Calculated properties

According to DFT-LDA, the polar Pca2₁ phase of ZrO2 with 3.12 cat.% Y and 3.12 cat.% Nb (σ = 0, Zr30YNbO64 SQS (one configuration), lowest path found for P reversal of 32 f.u., no constraint on the path) (remark: not checked against measurements) has a polarization reversal barrier of 27.9 meV per formula unit.
According to r²SCAN, wurtzite AlN co-doped with Zn (6.25% of cation sites) and W (2.08% of cation sites) (fully relaxed, one Al44Zn3WN48 SQS, uniform switching through the layered hexagonal (P6_3/mmc) structure) (remark: not checked against measurements) has a polarization reversal barrier of 217.2 meV per formula unit, a reaction energy of polarization switching, E_final − E_initial, without dopant rearrangement of -5.7 meV per formula unit and a Ps = ΔP/2 along the c axis of 133.0 μC/cm2.
According to DFT-LDA, Ba-doped polar orthorhombic ZrO2 (Pca2₁) with Ba on 3.12% of cation sites and charge-compensating vacancies on 1.56% of O sites ((111) film, biaxial strain ε = 0%, one Zr31BaO63 quasirandom cell, lowest-lying unconstrained +P to −P path found, 32 f.u.) (remark: not checked against measurements) has a polarization reversal barrier of 47.0 meV per formula unit.
According to r²SCAN, wurtzite-type GaN with yttrium substituted on 16.7% of the cation sites ((0001) film, biaxial strain ε = 0%, one Ga40Y8N48 quasirandom cell, lowest-lying unconstrained +P to −P path found, 48 f.u.) (remark: not checked against measurements) has a polarization reversal barrier of 89.6 meV per formula unit.
At the GGA-PBEsol level, wurtzite-type Al0.67Sc0.33N with boron substituted on 8.33% of the cation sites ((0001) film, biaxial strain ε = -1%, one Al28Sc16B4N48 quasirandom cell, lowest-lying unconstrained +P to −P path found, 48 f.u.) (remark: not checked against measurements) shows a polarization reversal barrier of 49.7 meV per formula unit.
At the HSE06 on r2SCAN+rVV10 geometries level, the polar Pca2₁ phase of HfO2 with 6.25 cat.% In and 6.25 cat.% Nb (σ = 0, Hf28In2Nb2O64 SQS (one configuration), lowest path found for P reversal of 32 f.u., no constraint on the path) (remark: not checked against measurements) shows a polarization reversal barrier of 60.4 meV per formula unit.
At the r²SCAN level, polar orthorhombic (Pca21) HfO2 with 12.5% Ce on the cation sites, the dopants clustered on neighbouring sites (zero stress, Hf28Ce4O64 supercell, homogeneous polarization switching via the tetragonal phase) (remark: not checked against measurements) shows a polarization reversal barrier of 59.4 meV per formula unit, a reaction energy of polarization switching, E_final − E_initial, without dopant rearrangement of 0.0 meV per formula unit and a Ps = ΔP/2 along the c axis of 46.3 μC/cm2.
At the r2SCAN+rVV10 level, wurtzite-type AlN with lutetium substituted on 16.7% of the cation sites (ε = +3% (biaxial), (0001) film, Al40Lu8N48 SQS supercell, collective wurtzite-to-wurtzite inversion via the layered-hexagonal geometry) (remark: not checked against measurements) shows a polarization reversal barrier of 192.1 meV per formula unit, a reaction energy of polarization switching, E_final − E_initial, without dopant rearrangement of 1.3 meV per formula unit and a Ps = ΔP/2 along the c axis of 105.5 μC/cm2.
According to DFT-LDA, wurtzite-type ZnO with beryllium substituted on 4.17% of the cation sites (fully relaxed, one Zn46Be2O48 SQS, uniform switching through the layered hexagonal (P6_3/mmc) structure) (remark: not checked against measurements) has a polarization reversal barrier of 143.8 meV per formula unit, a reaction energy of polarization switching, E_final − E_initial, without dopant rearrangement of 0.0 meV per formula unit and a Ps = ΔP/2 along the c axis of 89.8 μC/cm2.
At the GGA-PBEsol level, wz-GaN with Zr and compensating vacancies on 6.25% and 2.08% of the cation lattice sites, respectively (fully relaxed, one Ga44Zr3N48 SQS, uniform switching through the layered hexagonal (P6_3/mmc) structure) (remark: not checked against measurements) shows a polarization reversal barrier of 360.2 meV per formula unit, a reaction energy of polarization switching, E_final − E_initial, without dopant rearrangement of 2.0 meV per formula unit and a Ps = ΔP/2 along the c axis of 127.6 μC/cm2.
At the DFT-LDA level, wurtzite Al0.67Sc0.33N with Zn on 6.25% of the cation sites and compensating vacancies on 2.08% of the N sites (stress-free, one quasi-random Al29Sc16Zn3N47 cell, uniform polarization reversal through the layered hexagonal structure) (remark: not checked against measurements) shows a polarization reversal barrier of 56.9 meV per formula unit and a reaction energy of polarization switching, E_final − E_initial, without dopant rearrangement of 22.2 meV per formula unit.
At the GGA-PBEsol level, the polar Pca2₁ phase of Hf0.5Zr0.5O2 with 6.25 cat.% Y and 6.25 cat.% Ta (stress-free, one Hf14Zr14Y2Ta2O64 SQS, homogeneous ferroelectric reversal along the tetragonal-mediated path) (remark: not checked against measurements) shows a polarization reversal barrier of 50.7 meV per formula unit, a reaction energy of polarization switching, E_final − E_initial, without dopant rearrangement of -3.8 meV per formula unit and a Ps = ΔP/2 along the c axis of 53.7 μC/cm2.